Calculated properties

With PET-OMAD-S (machine-learned potential), we obtain for Cd8La2LiZn (Pmm2) (remark: doubtful: the cell and its end members may not have kept one structure) a mixing enthalpy with respect to Pmma Cd4LaZn and Pmma Cd4LaLi of -0.873 meV/atom.